When RuAl6Si2 in P-62m is calculated with PET-OMAD-S (machine-learned potential) (remark: without LO-TO splitting), the maximum zone-center phonon frequency (no LO-TO splitting) is 368 1/cm. We ran rev-vdW-DF2 on Lu4SiCCl4 in P2/m and found that its crystal density is 6.624 g/cm³, its mean nearest-neighbour (NN) spacing is 2.600 angstrom, its a-axis lattice constant is 6.636 angstrom, its b-axis length is 3.650 angstrom, its c is 9.420 angstrom and its cell angle beta (conventional cell) is 104.3 deg.